formula	symmetry	system	theory	result
tetragonal scandium ruthenium cobalt carbide (ScRuCo2C)	P4/mmm	+1% biaxial strain in the (001) plane	PBEsol	magnetic moment 0.19 μB/atom
Ba2Ga	I4/mmm	-	LDA	density of states within about 0.2 eV of the Fermi level 0.591 states/eV per atom; mean Fermi velocity 5.296 10⁵ m/s